Calculated properties

the reaction PF3* → PF2* + F* on Co/Si-terminated CoSi(100) was studied in optB88-vdW//rev-vdW-DF2 (remark: the same calculation in rev-vdW-DF2 missed its lab check), where its activation barrier relative to the adsorbed reactant equals 0.81 eV and its transition-state energy referenced to the vapor-phase reactant equals -1.03 eV.
the reaction Ru(CH3CH)Cp(CO)2* → RuCp(CO)2* + CH3CH* on Ru(10-11) was studied in RPBE//rev-vdW-DF2 (remark: the barrier may be far too high, as the path may not begin at the reactant's lowest pose), where its activation barrier relative to the adsorbed reactant equals 0.75 eV.
the reaction CH3OH* → CH2OH* + H* on Si-terminated PtSi(011) (axes b < a < c) was studied in optB88-vdW//rev-vdW-DF2 (remark: the same calculation in rev-vdW-DF2 missed its lab check), where its activation barrier relative to the adsorbed reactant equals 1.47 eV and its transition-state energy referenced to the vapor-phase reactant equals 0.66 eV.
AlH(CH<sub>3</sub>)(ads) → AlH(ads) + CH<sub>3</sub>(ads) on RuAl(100) with Al termination was studied in r2SCAN+rVV10//rev-vdW-DF2 (remark: the same calculation in rev-vdW-DF2 missed its lab check), where its activation barrier relative to the adsorbed reactant equals 0.77 eV.
CH<sub>2</sub>N_ads → HCN_ads + H_ads on silicon-terminated CoSi<sub>2</sub>(111) was studied in r2SCAN+rVV10//rev-vdW-DF2 (remark: the same calculation in rev-vdW-DF2 missed its lab check), where its activation barrier relative to the adsorbed reactant equals 1.08 eV.
breakdown of Al(CH<sub>2</sub>CHCH<sub>2</sub>)(CH<sub>3</sub>)<sub>2</sub> already adsorbed on Al/Ni-terminated NiAl(110) into Al(CH<sub>3</sub>)<sub>2</sub>* and CH<sub>2</sub>CHCH<sub>2</sub>* was studied in r2SCAN+rVV10//rev-vdW-DF2 (remark: the same calculation in rev-vdW-DF2 missed its lab check; the saddle has no imaginary mode on a rigid slab), where its activation barrier relative to the adsorbed reactant equals 0.47 eV and its transition-state energy referenced to the vapor-phase reactant equals -1.15 eV.
the bond scission of adsorbed BH<sub>2</sub>N(CH<sub>3</sub>)<sub>2</sub> that gives BHN(CH<sub>3</sub>)<sub>2</sub>* and H* on molybdenum (321) was studied in RPBE//rev-vdW-DF2, where its activation barrier relative to the adsorbed reactant equals 0.41 eV and its transition-state energy referenced to the vapor-phase reactant equals -0.91 eV.
Within rev-vdW-DF2, the Cp_ad → CHCHCHCHCH_ad reaction on the (111) face of Ir (remark: this method missed its lab check) is found to have an activation barrier relative to the adsorbed reactant of 1.13 eV.